* lone Ta ad-atom on Cu(100), unreacted with the surface: r²SCAN+rVV10 (remark: this method missed its lab check) adatom binding energy E<sub>b</sub>, free-atom reference (positive = bound) 4.60 eV
* lone Ru adatom on TiN(111) with O filling all the sites that the next N layer would occupy, unreacted with the surface: r²SCAN+rVV10 (remark: this method missed its lab check; an idealized termination) adatom binding energy E<sub>b</sub>, free-atom reference (positive = bound) 2.89 eV
* a single Ru adatom on monolayer MoS2, unreacted with the surface: DFT-PBEsol (remark: the same calculation in r2SCAN+rVV10 missed its lab check) adatom binding energy E<sub>b</sub>, free-atom reference (positive = bound) 3.76 eV
* single Ag adatom on θ-TaN(0001), with a full layer of NH in the places of the next N, unreacted with the surface: r²SCAN+rVV10 (remark: this method missed its lab check; the program warned about an electronic state; the slab's magnetism may be an artefact; an idealized termination) adatom binding energy E<sub>b</sub>, free-atom reference (positive = bound) 0.53 eV
* individual palladium atom on a bare (0001)-oriented alpha-Al<sub>2</sub>O<sub>3</sub> substrate, unreacted with the surface: rev-vdW-DF2 (remark: the same calculation in r2SCAN+rVV10 missed its lab check) adatom binding energy E<sub>b</sub>, free-atom reference (positive = bound) 1.61 eV
* single Mo adatom on β-Si3N4(0001) with 6.0 Si-H and 6.0 NH per nm², including any reaction with the surface: rev-vdW-DF2 (remark: the same calculation in r2SCAN+rVV10 missed its lab check; it reacts with the surface, and a lower structure may well be missing) adatom binding energy E<sub>b</sub>, free-atom reference (positive = bound) 1.19 eV
* Al_1 on clean GaAs(110), unreacted with the surface: HSE06+D3(BJ)//r²SCAN+rVV10 (remark: the same calculation in r2SCAN+rVV10 missed its lab check) adatom binding energy E<sub>b</sub>, free-atom reference (positive = bound) 2.30 eV
* single Rh adatom on bare bixbyite In2O3(111), including any reaction with the surface: rev-vdW-DF2 (remark: the same calculation in r2SCAN+rVV10 missed its lab check; it reacts with the surface, and a lower structure may well be missing) adatom binding energy E<sub>b</sub>, free-atom reference (positive = bound) 3.25 eV